Simulation summary

1. α-cristobalite SiO2(101) with 4.9 single silanols per nm², band of the bend of OH bonded to Hf and Si (mixed with the Si-O stretch of O bonded to Hf and Si; 2 modes per cell) at the reacting site after the step O-HfI3* + NH3 → O-HfI2(NH2)* + HI (earlier: HfI4 binds at O-H and loses I as HI), 1.6 nm² cell: DFT-PBEsol (remark: not checked against measurements; another conformer than in r2SCAN+rVV10; the product may have lower forms; rough, from few k-points) infrared intensity (per cell, summed over both in-plane directions) 420 km/mol